Calculated properties

Calculations on gaseous RuF4⁺ (doublet, cation of: ruthenium tetrafluoride) with r2SCAN-D4//ωB97X-D3(BJ) (remark: a ground state's spin is unsure) yield an electronic energy difference E(quartet) − E(doublet) of -0.04 eV.

Calculations on Mn at the [1-10]-tilt Σ11 (332) symmetric grain boundary in fcc Cu (sitting substitutionally on Cu positions, solute excess counted as 3.34 solute atoms per nm²) with r2SCAN + Landauer transport (remark: this method missed its lab check on pure metals' clean boundaries; the functionals differ widely on the added resistance; what a magnetic solute adds depends strongly on the functional; may not be converged) yield an AR_↑ of 0.365 fΩ m² and a spin-down RA product of 0.594 fΩ m².